DFT results

According to PBE+D3(BJ), the Bi_Te defect (6-fold site) in Bi2Te3-type indium(III) telluride (dopant: Bi, 16.7%) has a lattice constant a of 4.267 Å, a lattice constant c of 28.65 Å, a mean distance between the dopant and its 6 nearest neighbours of 3.187 Å and a volume change per atom of 0.463 %.

According to PBE, HfZrWN3 (Imm2) has an E_form of -1.14 eV atom⁻¹.

According to PBE+D3(BJ), a free-standing 2D crystal of ordered SnS1.5Se0.5 (Cm, No. 8) (1-layer) (remark: doubtful) has an ionization potential of 6.21 eV.

According to PBEsol, Ti2MoAl (Fm-3m) has an E_form of -0.31 eV atom⁻¹.

According to MACE-MPA-0 (machine-learned potential), the (111) surface of Mg3Cd (Pm-3m) (12.7 Å film) has a surface energy σ of 0.53 J m⁻².

According to PBEsol, the (11-20) surface of InScN2 (P3m1) (7.1 Å film) has a mean nearest-neighbour distance of 2.055 Å, a distance between the top and bottom atomic planes of the slab of 5.446 Å and a minimum interatomic distance of 2.008 Å.

At the PBEsol level, ordered Ge0.5Si0.5O2 (P21, No. 4) shows a calculated min. direct gap of 3.946 eV.

At the PBEsol level, the Co-Pt-Ni-Al compound Co2PtNiAl4 (P4/mmm, No. 123) shows an atomic volume of 12.1 Å³ per atom.